Simulation summary

Crystal	Symmetry	System	Theory	Result
KAgC2N2	R-3m	-1% uniaxial strain along [1-100]	TASK	calculated min. direct gap 4.809 eV
trigonal Ca2 Cd1 O3	P-3m1	at the lattice parameters of Ca2MgO3	HSE06	calculated min. direct gap 4.770 eV; hole conductivity effective mass (directional harmonic mean) 0.758 m_e
BeMg4S5	R3m	-	HSE06	calculated min. direct gap 4.580 eV
triclinic C10H14O4Pt	P-1	(001) in-plane biaxial strain of -2.4%	HSE06+D3	calculated min. direct gap 3.643 eV; strain energy 1.629 meV per atom; average in-plane stress (σxx + σyy)/2 (tensile > 0) -0.896 GPa